[DFT (LDA)] Ga3AlN3P (#8), (010)-oriented surface, d_slab = 8.3 Å (remark: doubtful: it includes the strain energy of another functional's geometry): surface energy = 1.02 J/m²
[DFT (LDA)] C54 TiSi2 (Fddd), (100) surface, 3.6 Å film (remark: doubtful: it includes the strain energy of another functional's geometry): surface energy = 2.27 J/m²